amorphous Al2O3 with 7.2 OH/nm², reaction O-H* + InMe3 → O-InMe2* + CH4 (InMe3 = trimethylindium) at a full inhibitor layer of (dimethylamino)trimethylsilane (bound by SiMe3(NMe2) + H* → SiC3H9* + C2H7N; 2.7 per nm²), surface cell area 1.11 nm², p = 10 Pa by transition-state theory on ωB97M-V//r²SCAN+rVV10 (remark: not checked against measurements; one patch of a glass that a learned potential made; the separated products may be too high; the slab has a lower form; with estimated vibrations) → activation energy from the local Arrhenius slope for gaseous product desorption at 250 °C 0.24 eV, log10 of the first-order rate constant for desorption of the gaseous product in s⁻¹ at 250 °C 12.4
Si0.5Ge0.5(100) carrying OH on the Si and H on the Ge of each dimer, alternately on either side of the row, reaction O-H* + HfCl4 → O-HfCl3* + HCl, surface cell area 1.22 nm², p = 10 Pa by transition-state theory on ωB97M-V//r²SCAN+rVV10 (remark: not checked against measurements; one random arrangement of the alloy) → activation energy from the local Arrhenius slope for gaseous product desorption at 250 °C 0.37 eV, log10 of the first-order rate constant for desorption of the gaseous product in s⁻¹ at 250 °C 12.1
amorphous InGaZnO4 with 6.9 OH/nm², reaction Mo(PhEt)2 → Mo(PhEt)* + PhEt (Mo(PhEt)2 = bis(ethylbenzene)molybdenum), surface cell area 1.16 nm², p = 10 Pa by transition-state theory on r²SCAN+rVV10 (remark: not checked against measurements; one patch of a glass that a learned potential made; the slab has a lower form) → activation energy from the local Arrhenius slope for gaseous product desorption at 250 °C 0.49 eV, log10(A_des / s⁻¹) for the gaseous product at 250 °C 16.7, log10 of the first-order rate constant for desorption of the gaseous product in s⁻¹ at 250 °C 12.0
Ru(0001) (clean surface), reaction C4H7O2* + H2O → nPrCOOH + OH* at a full inhibitor layer of butanoic acid (bound by nPrCOOH → C4H7O2* + ½ H2; 6.3 per nm²), surface cell area 1.57 nm², p = 10 Pa by transition-state theory on rev-vdW-DF2//r²SCAN+rVV10 (remark: r2SCAN+rVV10 missed its lab check on layers' densities and losses) → activation energy from the local Arrhenius slope for gaseous product desorption at 250 °C 0.93 eV, log10 of the first-order rate constant for desorption of the gaseous product in s⁻¹ at 250 °C 11.2
amorphous MoO3 with an OH density of 4.1 nm⁻², as a model of native Mo oxide, reaction [C4H10O3P]* + Ru(tmm)(CO)3 → [C4H10O3P]Ru(tmm)(CO)2* + CO (Ru(tmm)(CO)3 = tricarbonyl(trimethylenemethane)ruthenium) at a full inhibitor layer of butylphosphonic acid (bound by BuPO3H2 + OH* → PC4H10O3* + H2O; 3.4 per nm²), less one molecule per cell,, surface cell area 1.46 nm², p = 10 Pa by transition-state theory on HSE06-D3(BJ)//r²SCAN+rVV10 (remark: not checked against measurements; its electronic state is in doubt; may be too low, as electrons probably enter the slab's coarsely sampled conduction band; one patch of a glass that a learned potential made; the reference layer relaxed to a lower form; with estimated vibrations) → activation energy from the local Arrhenius slope for gaseous product desorption at 250 °C 0.23 eV, log10 of the first-order rate constant for desorption of the gaseous product in s⁻¹ at 250 °C 12.0
hydroxylated monoclinic HfO2(-111), with 2.3 terminal OH and 2.3 bridging OH per nm², reaction [C6H6N]* + HfCl4 → Cl* + [C6H6N]HfCl3 at a full inhibitor layer of aniline (bound by aniline + OH* → C6H6N* + H2O; 4.6 per nm²), less one molecule per cell,, 1.31 nm² cell, gas at 10 Pa by transition-state theory on ωB97M-V//r²SCAN+rVV10 (remark: not checked against measurements; with estimated vibrations) → activation energy from the local Arrhenius slope for gaseous product desorption at 250 °C 1.47 eV, log10 of the first-order rate constant for desorption of the gaseous product in s⁻¹ at 250 °C 5.8
α-cristobalite SiO2(101) with 4.9 single silanols per nm², reaction O-H* + Hf(MeCp)2Me(OMe) → O-Hf(MeCp)2Me* + MeOH (Hf(MeCp)2Me(OMe) = methoxo(methyl)bis(methylcyclopentadienyl)hafnium), 1.63 nm² cell, gas at 10 Pa by transition-state theory on optB88-vdW//r²SCAN+rVV10 (remark: not checked against measurements) → activation energy from the local Arrhenius slope for gaseous product desorption at 250 °C 0.66 eV, log10 of the first-order rate constant for desorption of the gaseous product in s⁻¹ at 250 °C 9.8
Cu(111) (clean surface), reaction [CH3O3S]* + Ru(tmm)(CO)3 → [CH3O3S]Ru(tmm)(CO)2* + CO (Ru(tmm)(CO)3 = tricarbonyl(trimethylenemethane)ruthenium) at a full inhibitor layer of methanesulfonic acid (bound by MeSO3H → CH3SO3* + ½ H2; 5.4 per nm²), surface cell area 1.48 nm², p = 10 Pa by transition-state theory on r²SCAN+rVV10 (remark: not checked against measurements; the reference layer relaxed to a lower form; with estimated vibrations) → activation energy from the local Arrhenius slope for gaseous product desorption at 250 °C 0.19 eV, log10(A_des / s⁻¹) for the gaseous product at 250 °C 14.5, log10 of the first-order rate constant for desorption of the gaseous product in s⁻¹ at 250 °C 12.6
W(110) (clean surface), reaction [C3H5O]* + MoCl5 → Cl* + [C3H5O]MoCl4 at a full inhibitor layer of acetone (bound by acetone → C3H5O* + ½ H2; 4.7 per nm²), surface cell area 1.48 nm², p = 10 Pa by transition-state theory on rev-vdW-DF2//r²SCAN+rVV10 (remark: not checked against measurements; each molecule is taken to wait as the bound ion; with estimated vibrations) → activation energy from the local Arrhenius slope for gaseous product desorption at 400 °C 1.34 eV, log10 of the first-order rate constant for desorption of the gaseous product in s⁻¹ at 400 °C 10.2
β-Si3N4(0001) with 6.0 OH and 6.0 NH per nm², carrying the product of O-H* + Mo(C6H6)2 → O-Mo(C6H6)(C6H6·H)*, reaction Mo(C6H6)(C6H6·H)* + H2 → Mo(C6H6·H)(H2)* + C6H6 (with the co-reactant's H-H bond parted), surface cell area 1.50 nm², p = 10 Pa by transition-state theory on r²SCAN+rVV10 (remark: not checked against measurements; the slab has a lower form) → activation energy from the local Arrhenius slope for gaseous product desorption at 250 °C 0.25 eV, log10(A_des / s⁻¹) for the gaseous product at 250 °C 14.7, log10 of the first-order rate constant for desorption of the gaseous product in s⁻¹ at 250 °C 12.3
bare TiN(100), reaction C12H28NSi* + H2 → SiMe2(nOct)(NMe2) + H* at a full inhibitor layer of (dimethylamino)dimethyl(octyl)silane (bound by SiMe2(nOct)(NMe2) → SiC12H28N* + ½ H2; 1.1 per nm²), 1.78 nm² cell, gas at 10 Pa by transition-state theory on r²SCAN+rVV10 (remark: this method missed its lab check on layers' densities and losses; the reference surface relaxed to a lower form) → activation energy from the local Arrhenius slope for gaseous product desorption at 250 °C 2.13 eV, log10(A_des / s⁻¹) for the gaseous product at 250 °C 20.8, log10 of the first-order rate constant for desorption of the gaseous product in s⁻¹ at 250 °C 0.2
wurtzite ZnO(0001) surface hydroxylated with 5.6 OH/nm² at bridging sites, reaction O-H* + Hf(NEtMe)4 → O-Hf(NEtMe)3* + HNEtMe (Hf(NEtMe)4 = tetrakis(ethylmethylamido)hafnium), surface cell area 1.08 nm², p = 10 Pa by transition-state theory on r²SCAN+rVV10 (remark: not checked against measurements; other bonds change too; the polar slab has an unscreened field; with estimated vibrations) → activation energy from the local Arrhenius slope for gaseous product desorption at 250 °C 0.54 eV, log10(A_des / s⁻¹) for the gaseous product at 250 °C 16.0, log10 of the first-order rate constant for desorption of the gaseous product in s⁻¹ at 250 °C 10.8